We ran r2SCAN+rVV10 on InGeO in P42/mcm and found that its net magnetization is 0.00 μB per atom.